DFT results

r²SCAN+rVV10 gives a substrate-free ZrO2 film 5 cation layers thick, cut parallel to the (111) plane of the monoclinic P21/c crystal (4 H2O adsorbed on each surface per 49 Å² cell) (remark: not checked against measurements) a mean cation–OH bond distance for 2-fold coordinated OH at the surface of 2.17 angstrom, an average Bader charge on surface OH groups coordinated to 2 metal atoms of -0.70 e, a mean metal–ligand bond length of surface H2O species attached to 1 metal centre of 2.40 angstrom and a mean net Bader charge of H2O attached to 1 cation at the surface of 0.01 e.
r²SCAN+rVV10 gives an isolated slab with 5 metal-atom layers built from bulk ferroelectric Pca21 Hf0.5Zr0.5O2 in the (111) orientation (polar axis: c, ordering: alternate Hf/Zr planes, positive-face adsorbate: Cl⁻, negative-face adsorbate: H⁺, coverage: 1 of each per 45 Å² cell) (remark: not checked against measurements) a mean metal–OH distance for OH bonded to 2 metal atoms at the negative polar face of 2.20 angstrom and an avg. Bader partial charge of OH (bound to 2 cations, negative polar surface) of -0.71 e.